r²SCAN run on hafnium zirconium nitride (HfZr2N3) [Cmmm] (remark: doubtful: it includes the strain energy of another functional's geometry) finished: relative energy E_rel (reference: Cmcm ordering) = 2.463 meV atom⁻¹